compound, case, method, remark, electric quadrupole interaction constant C_Q(⁶⁷Zn) [MHz]
amorphous InGaZnO4 (cooled at 270 K/ps), "Zn atom (bonded to 4 O; 3.02 Å from the defect) at interstitial H (charge -1; as a hydroxyl; nearest metals Ga at 2.3 Å, Ga at 2.6 Å, In at 2.9 Å, Ga at 2.9 Å and Zn at 3.0 Å)", LAK on r²SCAN geometries, "such values missed their lab check; a learned potential made the glass; metals trap two of the electrons, and in HSE06 such forms are almost never as stable as charge +1; includes a lasting rearrangement of the glass", -21.8